Calculated properties

formula; space group; system; theory; remark; formation energy with the Fermi level at midgap [eV]
chalcopyrite BeSiAs2; I-42d, no. 122; Cr(Be), in the growth limit that most favours this defect; r2SCAN with HSE06 band edges; -; 1.50
changchengite (BiIrS); -; H(i), in the growth limit that most favours this defect; r2SCAN with HSE06 band edges; -; 1.57
Mg3ZnO4; P-43m, no. 215; Al(Mg), in the growth limit that most favours this defect; r2SCAN with HSE06 band edges; further charges may be stable; -1.09
Cs2LiScCl6; R-3m, no. 166; Mg(Li), in the growth limit that most favours this defect; r2SCAN+rVV10 with HSE06 band edges; further charges may be stable; -1.57
Ca2Pt3O8; R-3m, no. 166; N(O), 6c site (0, 0, 0.1), in equilibrium with the host's decomposition products; r2SCAN with HSE06 band edges; further charges may be stable; 2.65
BaSr2AlO4F; I4/mcm, no. 140; K(Ba), in the growth limit that most favours this defect; r2SCAN with HSE06 band edges; further charges may be stable; -1.09
Cu2HgSiTe3Se; Cm, no. 8; Eu(Hg), in the growth limit that most favours this defect; r2SCAN+rVV10 with HSE06 band edges; -; 1.49
Te3SeO8; P-1, no. 2; S(O), Wyckoff 2i, x = 0.32, y = 0.36, z = 0.07, growth conditions giving the defect its lowest formation energy; r2SCAN+rVV10 with HSE06 band edges; further charges may be stable; 3.56
CuScHfSe4; Imma, no. 74; V(Sc), in the growth limit that most favours this defect; r2SCAN with HSE06 band edges; further charges may be stable; 1.96
Na14Mg2Te9; P-3, no. 147; V(Na), 2c site (0, 0, 0.25), most favorable growth conditions for this defect; r2SCAN+rVV10 with HSE06 band edges; further charges may be stable; 0.44
brannerite-type MgV2O6; C2/m; O vacancy, site 4i at 0.35 0 0.89, in the growth that favours it most; r2SCAN with HSE06 band edges; further charges may be stable; 0.43
olivine-type Mg2SiS4; Pnma, no. 62; F(S), 4c site (0.41, 0.25, 0.26), most favorable growth conditions for this defect; r2SCAN with HSE06 band edges; -; 1.23